When the reaction Hf* + F* + Hacnac(g) → Hf(acnac)* + HF(g) (acnac = 4-iminopent-2-en-2-olate) at a top Hf atom (originally bonded to 6 F; already out on the surface, 6.3 Å from its lattice site) on fluorinated (-111) facet of m-HfO2 carrying 18.3 F per square nanometre (reconstructed surface, 1.31 nm² cell) is calculated with RPBE//r2SCAN+rVV10 (remark: not checked against measurements; the surface has many rebuilt forms, and lower ones may exist; the surface is metastable, as it has a lower form), the ΔE of ligand uptake is 0.92 eV.